First-principles data

Crystal	Symmetry	Case	Functional	Specific surface energy [J/m^2]
YMg2Co	P-1	(010) facet, Mg termination above MgCo	DFT-r2SCAN	1.07
Ca3Ga2P4	C2/c	(110) surface, ending in P over Ga	DFT-r2SCAN	0.80
TlMo6O17	P-3m1	(0001) facet, half a layer of Tl termination above O	DFT-r2SCAN	0.21
Ga2CrMoO6	C2/c	(100) surface, ending in Ga over O	r2SCAN+U	1.25